DFT results

| compound | symmetry | method | result |
|---|---|---|---|
| Zr$_{3}$Ru$_{4}$In | R$\bar{3}$m, #166 | r²SCAN | V$_{zz}$ at the In nucleus 1.20 ×10²¹ V/m²; electric field gradient asymmetry η at the indium nucleus 0.00; absolute value of eQV_zz/h at the indium nucleus 22.3 MHz; highest ν$_{NQR}$(In) 3.72 MHz |
| CaMg$_{9}$Ag$_{3}$ | C2/m, #12 | r²SCAN | R at λ = 450 nm 73 %; R at λ = 550 nm 76 %; R at λ = 633 nm 78 %; R at λ = 650 nm 79 % |
| Ag$_{7}$CoF$_{12}$ | P$\bar{1}$, #2 | r²SCAN+U | elastic constant C$_{11}$ 52.8 GPa; elastic constant C$_{12}$ 47.9 GPa; elastic constant C$_{13}$ 43.4 GPa; elastic constant C$_{22}$ 114 GPa; elastic constant C$_{23}$ 61.0 GPa; elastic constant C$_{33}$ 95.6 GPa |
| Co$_{3}$Fe(PO$_{4}$)$_{4}$ | Pm, #6 | r²SCAN+U | E_above_hull 44 meV/atom; density 3.77 g/cm³ |
| TiV$_{3}$C | Pnma, #62 | r²SCAN | V$_{zz}$ at the Ti nucleus 1.26 ×10²¹ V/m²; electric field gradient asymmetry η at the titanium nucleus 0.37; absolute value of eQV_zz/h at the titanium nucleus 7.52 MHz; highest ν$_{NQR}$(Ti) 1.59 MHz; V$_{zz}$ at the C nucleus 0.44 ×10²¹ V/m²; electric field gradient asymmetry η at the carbon nucleus 0.22 |
| FrLiZnTe$_{2}$ | I$\bar{4}$m2, #119 | r²SCAN+rVV10 | density-of-states mass of conduction electrons 0.19 m_0; effective density of states at the conduction band edge at 300 K 2.1e+18 cm^-3; energy of the next conduction band above the lowest one 1.11 eV; effective mass of a hole (m*$_{h}$) 0.83 m_0; DOS effective mass m*$_{DOS}$ (holes) 2.0 m_0; effective DOS N$_{v}$ (T = 300 K) 7.3e+19 cm^-3 |
| LaNiBi2 | P4/nmm | r²SCAN+rVV10 | V/N 25.9 Å3/atom |
| Tl$_{4}$Pa$_{3}$SbO$_{12}$ | Im$\bar{3}$m, #229 | r²SCAN shifted to the HSE06 gap | direct-transition absorption onset at α = 10 × 10⁴ cm⁻¹ 3.81 eV; direct absorption coefficient at 589 nm 0.00 per μm; theoretical maximum power conversion efficiency of a 0.5 μm thick solar cell from direct absorption 0.7 % |
| Pd3AgZn12 | P4/mmm | r²SCAN | formation energy -0.27 eV/atom |
| Rh$_{3}$AgZn$_{4}$ | P4/mmm, #123 | r²SCAN | Rh 4d PDOS at E$_{F}$ (states/eV/Rh atom) 0.33; Ag 4d PDOS at E$_{F}$ (states/eV/Ag atom) 0.019; Zn 3d PDOS at E$_{F}$ (states/eV/Zn atom) 0.011 |
| Cu$_{14}$ZnGe | Amm2, #38 | r²SCAN | Cu 3d PDOS at E$_{F}$ (states/eV/Cu atom) 0.11; Zn 3d PDOS at E$_{F}$ (states/eV/Zn atom) 0.011; Ge 4s PDOS at E$_{F}$ (states/eV/Ge atom) 0.092; Ge 4p PDOS at E$_{F}$ (states/eV/Ge atom) 0.46 |
| Mg$_{3}$Rh | P6$_{3}$/mmc, #194 | r²SCAN | mean Bader charge on magnesium atoms 1.43 e; mean Bader charge on rhodium atoms -4.30 e |
| ordered Cs$_{0.25}$Rb$_{0.75}$I | Cmmm, #65 | HSE | theoretical E$_{g}$ 4.91 eV |
| Na$_{2}$MnPa$_{2}$Se$_{6}$ | C2/m, #12 | r²SCAN+rVV10 | E_above_hull 54 meV/atom; cohesive energy 4.67 eV/atom; density 5.77 g/cm³; formation energy per atom including spin-orbit coupling -1.424 eV/atom |
| SrPt4As6 | C2/c | r²SCAN | shear modulus 60.8 GPa; E-modulus 157 GPa; lateral contraction ratio ν 0.29; density 10 g/cm³; B 127 GPa; elastic anisotropy (universal index) 0.61 |
| NaAsSe$_{3}$ | P2$_{1}$, #4 | r²SCAN+rVV10 | formation energy -0.42 eV/atom |
| CuCoRhF$_{6}$ | Pc, #7 | HSE | largest absolute integrated magnetization in any Co atomic sphere 2.63 Bohr magnetons; largest absolute integrated magnetization in any Cu atomic sphere 0.79 Bohr magnetons; largest absolute integrated magnetization in any Rh atomic sphere 0.70 Bohr magnetons |
| C12H10Cu3N36O2 | P-1 | r²SCAN+rVV10 | net spin moment 0.02 μB per atom |
| Tl3US4 | Cmmm | r²SCAN+rVV10 | bulk modulus 38 GPa |
| RbHBrF | Cm, #8 | r²SCAN+rVV10 | mean Bader atomic volume of rubidium 27.5 Å3; mean Bader atomic volume of hydrogen 1.6 Å3; mean Bader atomic volume of bromine 44.5 Å3; mean Bader atomic volume of fluorine 17.7 Å3 |
| CsTlRhF6 | P312 | HSE | theoretical minimum direct energy gap 0.97 eV |
| MgPt6Sb | Fm-3m | r²SCAN | Fermi-level density of states g(E$_{F}$) in the presence of SOC 0.54 per eV per atom |
| BaAu(HF2)F4 | P-1 | r²SCAN | theoretical E$_{g}$ 3.03 eV |
| Sc$_{5}$IrPt$_{2}$ | Pbam, #55 | r²SCAN | Sc 3d PDOS at E$_{F}$ (states/eV/Sc atom) 0.66; Ir 5d PDOS at E$_{F}$ (states/eV/Ir atom) 0.14; Pt 5d PDOS at E$_{F}$ (states/eV/Pt atom) 0.16 |
| MoRu$_{2}$Zn | P4/mmm, #123 | r²SCAN | volume-normalized absorption cross section of a small nanosphere in water (400–700 nm) 7.6 μm²/μm³; volume-normalized absorption cross section of a small nanosphere in water (700–1350 nm) 3.3 μm²/μm³ |
| KAg$_{2}$BiF$_{8}$ | P$\bar{1}$, #2 | HSE | largest absolute integrated magnetization in any Ag atomic sphere 0.59 Bohr magnetons; largest absolute integrated magnetization in any F atomic sphere 0.16 Bohr magnetons |
| La3Ag2Sn4 | C2/m | r²SCAN | Sn 5s orbital occupancy per atom 1.4; band center ε_5s − E$_{F}$ of occupied Sn states -7.57 eV; Sn 5p orbital occupancy per atom 2.9; band center ε_5p − E$_{F}$ of occupied Sn states -2.37 eV |
| Ti(SeO$_{3}$)$_{2}$ | R3, #146 | r²SCAN+rVV10 | mean Bader atomic volume of titanium 7.0 Å3; mean Bader atomic volume of selenium 15.5 Å3; mean Bader atomic volume of oxygen 14.5 Å3 |
| Ti$_{4}$SbN$_{2}$S | P$\bar{6}$m2, #187 | r²SCAN | bulk resistivity times mean free path along the axis where the product is largest 19.2 ×10⁻¹⁶ Ω m² |
| Rb$_{2}$LaPaS$_{4}$ | P2/m, #10 | r²SCAN+rVV10 | d$_{NN}$(Pa–S) 2.81 Å; d$_{NN}$(La–S) 2.90 Å; d$_{NN}$(Rb–S) 3.29 Å |
| Ti$_{2}$Au$_{6}$In | C2/m, #12 | r²SCAN | Ti 3d PDOS at E$_{F}$ (states/eV/Ti atom) 1.05; Au 5d PDOS at E$_{F}$ (states/eV/Au atom) 0.061; In 5s PDOS at E$_{F}$ (states/eV/In atom) 0.038; In 5p PDOS at E$_{F}$ (states/eV/In atom) 0.13 |
| Ti$_{5}$S$_{8}$ | C2/m, #12 | r²SCAN | g(E$_{F}$) 0.39 per eV per atom |